Calculated properties

compound, case, functional, remark, result
reaction Ir(CH2CHCHCH2)Cp(g) + 4/3 O3(g) → Ir(s) + CpH(g) + 5/6 CH2CHCHCH2(g) + 2/3 CO2(g) + 4/3 O2(g), -, r2SCAN+rVV10//rev-vdW-DF2, "this method missed its lab check, putting depositions too far uphill", electronic reaction energy -5.60 eV; reaction free energy with each gas at 1 bar (200 °C) -6.82 eV; reaction free energy with each gas at 1 bar (300 °C) -7.07 eV; reaction free energy with each gas at 1 bar (400 °C) -7.32 eV
amorphous InGaZnO_x (In/Ga/Zn molar ratio 3/1/1), "O atom (neighbours Ga at 1.93 Å (which has 5 O), In at 2.07 Å (6 O), In at 2.19 Å (6 O)), defect-free, quenched sample 7, 1 eV broadening, energy scale calibrated to ZnO's measured peak", r2SCAN with half a core hole, such values missed their lab check; a learned potential made the glass, onset of the O K-edge absorption (where the cross-section reaches 0.25 Mb) 531.45 eV; centroid of the O K-edge absorption (over 528 to 548 eV) 538.77 eV; peak energy of the O K-edge absorption (1st of 3 peaks) 534.5 eV; peak energy of the O K-edge absorption (2nd of 3 peaks) 536.8 eV; peak energy of the O K-edge absorption (3rd of 3 peaks) 539.9 eV
single Nb_Ti substitution 0.2 Å below the (100) surface of TiN, -, rev-vdW-DF2, this method missed its lab check on pure metals, "substitution energy (Nb taken from solid Nb, Ti returned to solid Ti) 1.33 eV"
amorphous Ga-Zn oxide (Ga:Zn = 1:1), "O atom (bonded to 1 Ga and 3 Zn; 3.99 Å from the defect) at an O vacancy holding one H (charge -1; as H on metal; the missing O was bonded to 1 Ga and 2 Zn; nearest metals Zn at 1.5 Å, Zn at 2.1 Å, Ga at 2.7 Å, Ga at 2.9 Å and Ga at 3.4 Å)", DFT (r2SCAN), "not checked against measurements; a learned potential made the glass; metals trap two of the electrons; without the cell's charged background, about 0.2 eV higher per unit of positive charge; with the core hole its sign may differ", initial-state O 1s binding-energy shift (relative to its element's mean in the defect-free film) -0.11 eV; initial-state O 1s binding-energy shift (relative to the same atom without the defect) 0.05 eV